PBEsol gives La3Pt2 [R-3] (r2SCAN structure) a G/A (ballistic) across (0001) of 0.285 ×10¹⁵ S/m², a G/A (ballistic) across (10-10) of 0.278 ×10¹⁵ S/m², a G/A (ballistic) across (11-20) of 0.279 ×10¹⁵ S/m² and a G/A (ballistic) across (10-11) of 0.277 ×10¹⁵ S/m².
r2SCAN gives LuNiGa [Pnma] (r2SCAN cell and atomic positions, with c > a > b) a G/A (ballistic) across (001) of 0.370 ×10¹⁵ S/m², a G/A (ballistic) across (100) of 0.523 ×10¹⁵ S/m², a G/A (ballistic) across (010) of 0.593 ×10¹⁵ S/m², a G/A (ballistic) across (110) of 0.596 ×10¹⁵ S/m², a G/A (ballistic) across (101) of 0.485 ×10¹⁵ S/m² and a G/A (ballistic) across (011) of 0.548 ×10¹⁵ S/m².